Calculated properties

GW (G₀W₀@HSE06) predicts that ScZn2SbO6 (R3) has a calculated largest spacing between adjacent energy levels near the Fermi level of 5.277 eV and a calculated energy gap between occupied and unoccupied states of 5.277 eV.